{"formula": "low-density non-crystalline InGaZnO4 (mass density 5.24 g/cm³)", "case": "O atom (bonded to 1 In, 1 Ga and 1 Zn at 1.82 to 2.17 Å), sample 3, generated by quenching, no defect introduced", "xc": "LAK on r²SCAN geometries", "remark": "such values missed their lab check; a learned potential made the glass", "quadrupole coupling C_Q of ¹⁷O [MHz]": 4.00}
{"formula": "amorphous In-Ga-Zn oxide (In:Ga:Zn = 1:3:2)", "case": "O atom (bonded to 3 Ga; 2.51 Å from the defect) at an O vacancy holding two H (charge 0; as two H on metals; the missing O was bonded to 2 Ga and 1 Zn; nearest metals Ga at 1.7 Å, Zn at 2.0 Å, Ga at 2.0 Å, Ga at 3.1 Å and In at 3.4 Å)", "xc": "HSE06 on r²SCAN geometries", "remark": "such values missed their lab check; a learned potential made the glass", "quadrupole coupling C_Q of ¹⁷O [MHz]": 3.85}
{"formula": "amorphous indium gallium oxide with an atomic In:Ga ratio of 3:1", "case": "O atom (bonded to 2 In and 1 Ga; 3.43 Å from the defect) at an O vacancy holding one H (charge +1; as H on metal; the missing O was bonded to 1 In and 2 Ga; nearest metals Ga at 2.1 Å, In at 2.3 Å, Ga at 2.7 Å, Ga at 3.3 Å and In at 3.5 Å)", "xc": "HSE06 on r²SCAN geometries", "remark": "such values missed their lab check; a learned potential made the glass", "quadrupole coupling C_Q of ¹⁷O [MHz]": 6.00}
{"formula": "amorphous InGaZnO_x (In/Ga/Zn molar ratio 1/1/4)", "case": "O atom (bonded to 1 In, 1 Ga and 2 Zn; 3.83 Å from the defect) at interstitial H (charge -1; as H on metal; nearest metals Ga at 1.5 Å, Ga at 2.3 Å, Zn at 2.5 Å, Zn at 3.0 Å and Ga at 3.1 Å)", "xc": "r²SCAN", "remark": "such values missed their lab check; a learned potential made the glass; usually not the lowest form at this charge", "quadrupole coupling C_Q of ¹⁷O [MHz]": 2.40, "field-gradient asymmetry η": 0.14}
{"formula": "amorphous In-Ga-Zn oxide (In:Ga:Zn = 3:2:1)", "case": "O atom (bonded to 2 In and 1 Ga; 2.89 Å from the defect) at an O vacancy holding one H (charge +1; as H on metal; the missing O was bonded to 2 In, 1 Ga and 1 Zn; nearest metals Ga at 1.9 Å, Zn at 2.5 Å, In at 2.7 Å, In at 3.1 Å and In at 3.6 Å)", "xc": "HSE06 on r²SCAN geometries", "remark": "such values missed their lab check; a learned potential made the glass", "quadrupole coupling C_Q of ¹⁷O [MHz]": 5.28}
{"formula": "amorphous In-Ga-Zn oxide (In:Ga:Zn = 3:1:2)", "case": "O atom (bonded to 2 In and 2 Zn; to 2 In and 1 Zn without the defect; 3.93 Å from the defect) at interstitial H (charge +1; as a hydroxyl; nearest metals Zn at 2.3 Å, Zn at 2.3 Å, In at 2.6 Å, In at 2.9 Å and In at 3.0 Å)", "xc": "LAK on r²SCAN geometries", "remark": "such values missed their lab check; a learned potential made the glass", "quadrupole coupling C_Q of ¹⁷O [MHz]": -2.37}
{"formula": "amorphous gallium zinc oxide with an atomic Ga:Zn ratio of 1:5", "case": "O atom (bonded to 1 Ga and 3 Zn; 3.48 Å from the defect) at an O vacancy (charge 0; the missing O was bonded to 4 Zn; nearest metals Zn at 1.5 Å, Zn at 1.6 Å, Zn at 2.3 Å, Zn at 2.4 Å and Zn at 3.6 Å)", "xc": "r²SCAN", "remark": "such values missed their lab check; a learned potential made the glass", "quadrupole coupling C_Q of ¹⁷O [MHz]": 3.61, "field-gradient asymmetry η": 0.25}
{"formula": "amorphous indium gallium oxide with an atomic In:Ga ratio of 1:1", "case": "O atom (bonded to 2 In and 1 Ga; 3.71 Å from the defect) at interstitial H (charge -1; as a hydroxyl; nearest metals Ga at 2.4 Å, Ga at 2.5 Å, Ga at 2.5 Å, Ga at 2.8 Å and In at 2.9 Å)", "xc": "LAK on r²SCAN geometries", "remark": "such values missed their lab check; a learned potential made the glass; it may ionize in a larger cell; metals trap two of the electrons, and in HSE06 such forms are almost never as stable as charge +1; includes a lasting rearrangement of the glass", "quadrupole coupling C_Q of ¹⁷O [MHz]": 5.14}
{"formula": "amorphous InGaZnO_x (In/Ga/Zn molar ratio 2/1/1)", "case": "O atom (bonded to 2 In, 1 Ga and 1 Zn at 1.90 to 2.32 Å), sample 2, generated by quenching, no defect introduced", "xc": "LAK on r²SCAN geometries", "remark": "such values missed their lab check; a learned potential made the glass", "quadrupole coupling C_Q of ¹⁷O [MHz]": -1.92}
{"formula": "amorphous In-Ga-Zn oxide (In:Ga:Zn = 2:3:1)", "case": "O atom (bonded to 3 Ga and 1 Zn; 2.66 Å from the defect) at interstitial H (charge -1; as H on metal; nearest metals Zn at 1.6 Å, Ga at 2.6 Å, Ga at 2.7 Å, Ga at 3.1 Å and Ga at 3.1 Å)", "xc": "r²SCAN", "remark": "such values missed their lab check; a learned potential made the glass; usually not the lowest form at this charge", "quadrupole coupling C_Q of ¹⁷O [MHz]": -3.27, "field-gradient asymmetry η": 0.82}
{"formula": "amorphous InGaZnO_x (In/Ga/Zn molar ratio 2/1/2)", "case": "O atom (bonded to 1 Ga and 2 Zn; 3.28 Å from the defect) at interstitial H (charge -1; as a hydroxyl; nearest metals Ga at 2.5 Å, Ga at 2.6 Å, Zn at 2.7 Å, Zn at 2.7 Å and Zn at 3.0 Å)", "xc": "r²SCAN", "remark": "such values missed their lab check; a learned potential made the glass; it may ionize in a larger cell; metals trap two of the electrons, and in HSE06 such forms are almost never as stable as charge +1; includes a lasting rearrangement of the glass", "quadrupole coupling C_Q of ¹⁷O [MHz]": 4.54, "field-gradient asymmetry η": 0.58}